First-principles data

CdAlBiTe in R3m, (11-20) surface, ending in CdAlBiTe over CdAlBiTe, from the bulk band edges by HSE06 -> E_vac − E_VBM 4.97 eV
perovskite YGaO3(100) surface, terminated by 2 O, with Y beneath, from the bulk band edges by r2SCAN -> E_vac − E_VBM 7.04 eV
monoclinic Mg2Si5N8(001) surface in #9, Si-terminated, with Mg beneath, from the bulk band edges by HSE06 -> E_vac − E_VBM 6.20 eV
hübnerite (manganese tungsten oxide), (011)-oriented surface, O-terminated, with Mn beneath, from the bulk band edges by r2SCAN+U -> E_vac − E_VBM 5.46 eV
Ba4SrSn5O15 in P4/mmm, (001) surface, ending in SnO2 over SrO, from the bulk band edges by HSE06 -> E_vac − E_VBM 6.21 eV
GdBiO4 in C2/c, (010) surface, ending in 2 O over Gd, from the bulk band edges by r2SCAN -> E_vac − E_VBM 7.77 eV
triclinic BiMgO(AsO4) in #2, (01-1)-oriented surface, O-terminated, with O beneath, from the bulk band edges by HSE06 -> E_vac − E_VBM 8.70 eV
monoclinic Mg2Sn2As3P(100) surface in #5, terminated by half a layer of As, with MgSn beneath, from the bulk band edges by r2SCAN+rVV10 -> E_vac − E_VBM 5.43 eV